{"compound": "Li₄MgNiSn₂", "space_group": "R3m", "method": "DFT (r2SCAN)", "cell volume per atom [A^3/atom]": 16.3}
{"compound": "Mn₃Si₄O₁₂", "space_group": "P4/nbm", "method": "r²SCAN+U+rVV10", "calculated density [g cm⁻³]": 3.97}
{"compound": "4H-cadmium diiodide", "method": "r²SCAN+rVV10", "shear elastic modulus [GPa]": 10, "Young's modulus (Y) [GPa]": 24, "measured": "CdI2 (CdI2 type, P-3m1): shear modulus = 8.51 GPa (298 K, Hill average from single-crystal constants, Brillouin scattering)"}
{"compound": "CsPbBi", "space_group": "C222₁", "method": "DFT (r2SCAN)", "cell volume per atom [A^3/atom]": 44.2}